- RbCeF4 (Pnma): r2SCAN+U V/N 16.5 Å3/atom